crystal	space group	functional	intraband plasma frequency [eV]	Fermi velocity vF (rms) [×10⁵ m/s]	ρλ [×10⁻¹⁶ Ω m²]	minimum plasma frequency [eV]	plasma frequency along the direction where it is highest [eV]	ρλ along the most favorable axis [×10⁻¹⁶ Ω m²]
Pd15ZnBi4	P4/mmm	r²SCAN	2.81	3.41	23.9	2.16	3.08	20.1
N₆NbZr₅	C2/m	r²SCAN	6.24	7.34	9.99	6.03	6.60	9.15